LAK on r²SCAN geometries gives InAlP2 in space group P-4m2 doped to 1.4×10²¹ cm⁻³ with Si on the P sublattice (6.25% of sites) (ordered alloy, periodically repeated neutral dopants, lattice constants fixed at the undoped r2SCAN values, no SOC) (remark: not checked against measurements) a Si character of the CBM of 1.3 % and an E_c(minority spin) − E_c(majority spin) of 0.021 eV.